WS2 grown at 1100 °C (anion share 0.9) with Nb at a doping level of 10^20.67 cm⁻³
functional: our DFT code (r2SCAN)
log10 of the holes per cm³: 20.67
acceptor level: 0.110 eV
supersaturation: -0.155 eV

Ge, doped with 10^18.5 cm⁻³ Ga, grown at 700 °C
functional: VASP (PBEsol with hybrid band edges)
log10 of the holes per cm³: 18.50
acceptor level: 0.00817 eV
log10 of the solubility per cm³: 20.49
supersaturation: -0.877 eV

CuI grown at 200 °C (anion share 0.8) with Zn at a doping level of 10^15 cm⁻³
functional: VASP (PBEsol with hybrid band edges)
log10 of the holes per cm³: 18.71
acceptor level: 0.150 eV

MoS2 with 5% WS2, doped with 10^20.6 cm⁻³ Ta, grown at 800 °C with anion share 1 and 10^−4 bar of hydrogen, annealed at 675 °C
functional: our DFT code (r2SCAN)
remark: hydrogen from H2 or its compound with the anion, whichever gives it the lower chemical potential
log10 of the holes per cm³: 20.60
log10 of the solubility per cm³: 20.39
supersaturation: 0.123 eV

ZnTe grown at 400 °C (anion share 1) with Cu at a doping level of 10^17 cm⁻³
functional: VASP (PBEsol)
log10 of the holes per cm³: 17.57
acceptor level: 0.0622 eV
supersaturation: -0.685 eV

crystal of GaAs with beryllium doping of 10^16.4 per cm³, thermally annealed at 400 °C following 500 °C growth at anion share 0.7 under hydrogen at 10^−1 bar
functional: our DFT code (r2SCAN)
log10 of the holes per cm³: 16.39
supersaturation: -1.10 eV

CuGaSe2 doped to 10^18.5 cm⁻³ with sodium and prepared at a growth temperature of 550 °C, a copper share of 0.7 and an anion share of 1
functional: VASP (PBEsol with hybrid band edges)
log10 of the holes per cm³: 17.32
log10 of the solubility per cm³: 18.92
supersaturation: -0.0693 eV

MoSe2 grown at 1100 °C (anion share 0.7) with Nb at a doping level of 10^20 cm⁻³
functional: VASP (PBEsol with hybrid band edges)
log10 of the holes per cm³: 19.07
supersaturation: -0.573 eV

GaSb grown at 700 °C (anion share 0.85) with Zn at a doping level of 10^20.15 cm⁻³
functional: HSE (33% exact exchange) defect energies in mass action
log10 of the holes per cm³: 20.15
log10 of the compensating charge per cm³: 18.03
supersaturation: -0.265 eV

GaAs, doped with 10^17.6 cm⁻³ Zn, grown at 500 °C with anion share 0.5
functional: HSE (33% exact exchange) defect energies in mass action
log10 of the holes per cm³: 17.54
supersaturation: -0.499 eV

SiGe alloy (Ge content: 5%, B concentration: 10^20.3/cm³, growth: 650 °C in 10^−1 bar hydrogen, post-growth anneal: 300 °C)
functional: VASP (PBEsol)
log10 of the holes per cm³: 20.30
supersaturation: 0.388 eV

1200 °C-grown Si with 10^18/cm³ Al doping
functional: VASP (PBEsol with hybrid band edges)
log10 of the holes per cm³: 17.93
acceptor level: 0.0327 eV
supersaturation: -0.581 eV